crystal  space group  case  functional  result
indium bismuth oxide (InBiO4)  #15  -  DFT-PBEsol  ΔHf -1.15 eV atom⁻¹
ScNbSi  P4/nmm  -  HSE03  calculated band gap Eg 0.00 eV
AuLaSeTe  #166  cell parameters taken from LaAgSeTe  DFT-r2SCAN  density of electronic states g(E) within roughly 0.2 eV on either side of the Fermi level 0.031 states/eV per atom
AlIn4PAs4  #44  pressure: 1.5 GPa  DFT-HSE06  lowest q = 0 optical phonon frequency ν_opt (minus sign if imaginary) 47.65 cm^-1
zirconium molybdenum boride (Zr2MoB6)  #191  -  DFT-PBEsol  density of electronic states g(E) within roughly 0.2 eV on either side of the Fermi level 0.434 states/eV per atom; arithmetic mean of the Voigt and Reuss shear moduli 197.6 GPa; VRH-averaged elastic modulus E 475.9 GPa; C11 574.1 GPa; C12 70.77 GPa; C13 195.1 GPa
Ti4Co7Ni intermetallic  #10  pressure: 20 GPa  DFT-HSE06  calculated band gap Eg 0.00 eV
As4Se5  #11  pressure: 1.5 GPa  r2SCAN50  calculated band gap Eg 3.77 eV
BaAu3Ga2 intermetallic  #191  -  DFT-PBEsol  electron-phonon resistivity at 300 K 43.0 uOhm cm
BrI  #63  -  rVV10  cell volume per atom 36.7 Å³ per atom
SrIn4 intermetallic  #139  -  rev-vdW-DF2  calculated band gap Eg 0.00 eV
Sr2Cu intermetallic  #58  -  DFT-PBEsol  Debye temperature (elastic) 164.6 K
Ta8Cd  I4/mmm  -  DFT-PBEsol  C33 266.2 GPa; C44 90.38 GPa; Poisson's ratio (Voigt–Reuss–Hill average) 0.418
cobalt copper tungsten phosphide (CoCuW2P4)  #164  -  r2SCAN+rVV10  cell volume per atom 13.6 Å³ per atom
wurtzite AlSb  P63mc  -2.25% biaxial strain in the (0001) plane  DFT-PBEsol  E_strain 11.55 meV/atom; average in-plane stress (tensile positive) -2.858 GPa
SnGe8Si3  #156  -  optB88-vdW  cell volume per atom 24.3 Å³ per atom
Mg2ZnPb3Se3Te3  P31m  -  HISS  bulk modulus 38 GPa